Simulation summary

Cu at the coincidence interface of Mo(110) with Al-terminated α-Al2O3(0001), one solute atom per 0.77 nm², matched at 11:4 surface cells, rotated by 7.1°, Al2O3 strained by 2.4% and -3.9% | DFT (PBEsol) (remark: not checked against measurements; an idealized interface, with no sites tried inside the Al2O3; the cell's two interfaces act on each other across the thin layer) | segregation energy at the most stable site, relative to a substitutional site in bulk Mo (negative = favorable segregation) -1.42 eV